RPBE ΔSCF on r2SCAN+rVV10 geometries gives a Hf atom (in Cl2Hf; bonded to 2 Cl, and to N of the surface) of the adsorbed product of the step HfCl3* → HfCl2* + Cl* (earlier: HfCl4 dissociates at its bond to Cl) on bare, unpassivated (100) TiN (surface coverage 0.86 nm⁻²) (remark: not checked against measurements; the product may have lower forms; less sure for a transition metal in a compound) a core-level Hf 4f7/2 binding-energy shift (relative to Hf bonded to 4 Cl in gaseous HfCl4, after adding the adsorbate-free surface's work function) of -6.22 eV.
r2SCAN+rVV10 gives a free-standing (101) film of 6 cation layers cut from rutile (P42/mnm) GeO2 (at -2% biaxial strain, bare) (remark: not checked against measurements) a mean bond length of O bound to 2 cations (at the surface) of 1.80 Å, a mean Bader charge of O bound to 2 cations (at the surface) of -1.20 e, a mean bond length of O bound to 3 cations (at the surface) of 1.95 Å and a mean Bader charge of O bound to 3 cations (at the surface) of -1.26 e.
ωB97X-D3(BJ) predicts that gaseous Mo(SiClF2)Cl4 has a dipole moment of 0.93 D.
one-shot HSE06 on r2SCAN+rVV10 orbitals and geometries gives a t-HfO2 (001) slab in vacuum (P42/nmc, 8 cation layers) (indices based on a 3.6 × 3.6 × 5.2 Å unit cell, bare surfaces) (remark: not checked against measurements; the k-mesh can miss a band edge) an electron affinity (from the bulk band edge, mean of both faces) of 2.71 eV.
harmonic transition-state theory on optB88-vdW//rev-vdW-DF2 predicts that MoO* → Mo* + O* on Si-terminated tetragonal MoSi2(112) (remark: the same calculation in rev-vdW-DF2 missed its lab check on barriers; the saddle has no imaginary mode on a rigid slab; a much lower path may exist) has a log10 of the forward rate constant in s⁻¹ (200 °C) of 1.1, a log10 of the forward rate constant in s⁻¹ (300 °C) of 3.1, a log10 of the forward rate constant in s⁻¹ (400 °C) of 4.6 and a log10 of the backward rate constant in s⁻¹ (300 °C, per site at unit coverages) of 6.8.
r2SCAN+rVV10 + transition-state theory with a kT/h prefactor predicts that a N3≡Si• dangling bond near the Si3N4/GaN polar-face interfaces (5.1 Å into the amorphous Si3N4 from interface 2, the N face, (000-1), of GaN against Si3N4, total charge 0, reaction: Si-H + H′2 → Si-H′ + HH′) (remark: one path at one site in one model; a route with other bond changes is lower; not checked against measurements) has a log10 of the zero-point-corrected forward rate per second (at 125 °C) of -19.4, a log10 of the zero-point-corrected forward rate per second (at 400 °C) of -6.0, a log10 of the zero-point-corrected reverse rate per second (at 125 °C) of -19.4 and a log10 of the zero-point-corrected reverse rate per second (at 400 °C) of -6.0.
HSE06-D3(BJ)//r2SCAN+rVV10 predicts that the reaction O-H* + RuCp2 → O-Ru(C5H5)* + CpH (RuCp2 = bis(cyclopentadienyl)ruthenium) at a full inhibitor layer of bis(dimethylamino)dimethylsilane (bound by SiMe2(NMe2)2 + H* → SiC4H12N* + C2H7N; 2.1 per nm²) on amorphous SiO2 with 4.1 OH per nm² (1.45 nm² cell) (remark: not checked against measurements; an unconfirmed saddle; one patch of a glass that a learned potential made; the slab has a lower form) has a transition-state energy (relative to the separated reactants) of 1.90 eV, an activation barrier (from the adsorbed state) of 2.68 eV and a shift of the transition-state energy by the inhibitor (inhibited less uninhibited surface, each at its best site) of 1.13 eV.
r2SCAN+rVV10 gives In(acac)3 adsorbed on bare wurtzite ZnO(10-10) (undissociated, 0.54 molecules/nm²) (remark: not checked against measurements; partly dissociated, with a bond stretched by over 18%) an adsorption energy (negative if bound) of -4.12 eV.
PBE0-D3(BJ)//ωB97X-D3(BJ) gives gaseous HNC (name: hydrogen isocyanide) a vertical ionization energy of 12.05 eV and an adiabatic ionization energy of 11.97 eV.
ωB97M-V//ωB97X-D3(BJ) predicts that the AlH(NCO)⁻ + H dissociation channel of electron attachment to an isolated AlH2(NCO) molecule (remark: not checked against measurements) has a thermochemical threshold energy at 0 K of 1.97 eV.
RPBE//rev-vdW-DF2 predicts that MoOF4 adsorbed on Mo(110) already carrying 23.2 B adatoms per square nanometre (supercell area of 1.12 nm²) (remark: the same calculation in rev-vdW-DF2 missed its lab check on clean surfaces; it may split as it lands; it binds differently on the clean surface) has a change in adsorption energy from the clean surface (positive if weaker) of 2.20 eV.
r2SCAN meta-GGA predicts that a Zn atom (bonded to 4 O; 3.01 Å from the defect) at interstitial H (charge -1; as H on metal; nearest metals Zn at 1.7 Å, In at 1.8 Å, Ga at 3.0 Å, Zn at 3.0 Å and Ga at 3.5 Å) in amorphous InGaZnO4 generated with a cooling rate of 270 K/ps (remark: such values missed their lab check; a learned potential made the glass; usually not the lowest form at this charge) has a quadrupole coupling C_Q of ⁶⁷Zn of -28.3 MHz and a field-gradient asymmetry η of 0.83.
r2SCAN+rVV10 predicts that GaN (wurtzite), Sc content 50% of cation sites ((0001) epitaxial film, +1% biaxial strain, alloy modeled by one Ga24Sc24N48 SQS) (remark: not checked against measurements) has a static permittivity perpendicular to c (at fixed strain) of 11.31 and a static permittivity along c (at fixed strain) of 17.17.
HSE06 on r2SCAN geometries gives an O atom (bonded to 1 Ga and 2 Zn at 1.80 to 1.96 Å) in gallium zinc oxide (amorphous, 1 Ga per 1 Zn) (quenched, defect-free, sample ID 2) (remark: such values missed their lab check; a learned potential made the glass; the sign means little, as η is near 1) a quadrupole coupling C_Q of ¹⁷O of -4.55 MHz.
PBEsol + Boltzmann transport predicts that Be2Re (space group No. 194) (remark: the same calculation in r2SCAN missed its lab check) has an electron mean free path at 295 K, as ρλ over the phonon-limited resistivity (along a) of 6.60 nm, an electron mean free path at 295 K, as ρλ over the phonon-limited resistivity (along c) of 6.49 nm, a current-weighted electron mean free path at 295 K (along a) of 7.03 nm and a current-weighted electron mean free path at 295 K (along c) of 7.11 nm.
r2SCAN+rVV10 predicts that wz-GaN:Be,Ge with 8.33% Be and 8.33% Ge as percentages of all cation sites (fully relaxed, single Ga40Be4Ge4N48 SQS) (remark: not checked against measurements) has a longitudinal sound speed along c at open circuit of 8.22 km/s.
r2SCAN-D4//ωB97X-D3(BJ) gives the gas-phase dissociative electron attachment e⁻ + GeH3(OiPr) → GeH2(OiPr) + H⁻ (remark: not checked against measurements) a thermochemical threshold energy at 0 K of 2.66 eV.
DFT-LDA predicts that Ruddlesden-Popper Sr3Hf2O7 ((001) film at 0% biaxial strain, space group Cmc21, the ideal Ruddlesden-Popper cell's axes a ≤ b, single domain at 0 K and fixed strain) (remark: not checked against measurements) has a mean static permittivity of 23.2, a static permittivity normal to the film of 17.0, a static permittivity along a of 26.4, a static permittivity along b of 26.4 and a static permittivity along c of 17.0.
DFT (PBEsol) gives the band of the wag of NH2 bonded to Si (mixed with the Si-N stretch of NH2 bonded to Si; the higher in wavenumber of 2 such; one mode per cell) at the reacting site after the step N-H* + MoO2Cl2 → N-MoO2Cl* + HCl on Si(100)-(2×1) with 0.5 ML NH2 and 0.5 ML H (one of each on every dimer, NH2 all on one side of the row) (1.2 nm² surface cell) (remark: the product may have lower forms) a harmonic wavenumber of 646 cm-1.
PBEsol + transition-state theory with r2SCAN vibrations predicts that lanthanum–silicon divacancy in lanthanum disilicide (space group No. 141) (remark: the same calculation in r2SCAN missed its lab check on diffusion in compounds; a lower path may exist) has a log10 of the defect's own diffusion coefficient in cm²/s at 300 °C (along c) of -18.7.
r2SCAN on PBEsol geometries gives randomly located tungsten vacancy defects (V_W) in ditungsten nitride (space group No. 141) (defect-to-lattice-site ratio 12.0:100, corresponding to 18% of the tungsten positions) a rough share of the projected density of states at the Fermi level (on W) of 92 % and a rough share of the projected density of states at the Fermi level (on N) of 8 %.
rev-vdW-DF2 gives CH2CHC(a) → CH2CC(a) + H(a) on the Ir(211) facet (remark: this method missed its lab check) an activation barrier from the adsorbed reactant of 0.42 eV.
r2SCAN with spin–orbit coupling gives LaOs2 (space group P63/mmc) (r2SCAN structure) a ballistic conductance per area (across the (0001) plane) of 0.481 ×10¹⁵ S/m², a ballistic conductance per area (across the (10-10) plane) of 0.493 ×10¹⁵ S/m², a ballistic conductance per area (across the (11-20) plane) of 0.502 ×10¹⁵ S/m² and a ballistic conductance per area (across the (10-11) plane) of 0.520 ×10¹⁵ S/m².
DFT (PBEsol) gives Heusler AlZrPd2 (space group No. 225) (r2SCAN-relaxed structure) (remark: the lattice has imaginary phonons at 295 K in one or more functionals) a product ρλ of resistivity and mean free path (constant mean free path) of 11.0 ×10⁻¹⁶ Ω m².
PBEsol ΔSCF on r2SCAN+rVV10 geometries predicts that a Cl atom (bonded to Cl; accepting an H bond from N) of intact adsorbed Cl2 on a-Si3N4 surface at coverages of 4.3 nm⁻² for NH2 and 4.3 nm⁻² for NH (surface coverage 0.86 nm⁻²) (remark: its lab check passed, but had no case like this; one small patch, and a learned potential made the glass; the surface is metastable, as it has a lower form; less sure, as electrons probably drifted into a level that the hole pulls down) has a core-level Cl 2p3/2 binding energy (from the vacuum level of the adsorbate-free surface, calibrated to one measured line) of 202.16 eV.
r2SCAN+rVV10//rev-vdW-DF2 predicts that the reaction Ta(NH)Cl* → Ta(HCl)N* on N-terminated ε-TaN(10-11) (remark: this method puts whole depositions too far uphill) has a reaction energy (each species adsorbed separately) of 2.54 eV.
LAK predicts that Ga12PdY4 (space group No. 229) (r2SCAN-relaxed structure) has a product ρλ of resistivity and mean free path (constant mean free path) of 26.2 ×10⁻¹⁶ Ω m².
r2SCAN+rVV10 predicts that centrosymmetric orthorhombic (Pbcn) HfO2 with In dopants on 18.8% of the metal sites and dopant-compensating vacancies on 4.69% of the O sites (fully relaxed, single Hf26In6O61 SQS) has an effective coordination number of In of 5.1, a mean bond length of In of 2.115 Å, an effective coordination number of Hf of 5.7, a mean bond length of Hf of 2.076 Å, an effective coordination number of O of 2.9 and a mean bond length of O of 2.083 Å.
CCSD(T)//ωB97X-D3(BJ) gives the gas-phase dissociative electron attachment e⁻ + PO(OMe) → P(OMe)⁻ + O (remark: not checked against measurements) a thermochemical threshold energy at 0 K of 6.45 eV.
r2SCAN+rVV10 gives Nb on Mo's site in 2H-MoS2 (space group P63/mmc) a Bader charge of the Nb atom (defect charge -1) of 1.68 e.
rev-vdW-DF2 gives the reaction Mo(NH)(CO)* → MoN(CO)* + H* on Mo/N-terminated β-Mo2N(001) a N-H distance in the transition state (breaking bond) of 1.41 Å, a magnitude of the transition state's imaginary frequency (rigid slab) of 1246 cm-1, a net Bader charge on the adsorbate in the transition state of -1.09 e and a zero-point correction to the forward barrier of -0.21 eV.
DFT (PBEsol) gives Al solute at the Rh Σ5(210)[001] STGB (fcc) (with 1.24 solute atoms per square nanometre) (remark: the same calculation in r2SCAN missed its lab check) a segregation energy from its most stable site in bulk Rh (negative if bound) (most stable site) of -0.35 eV.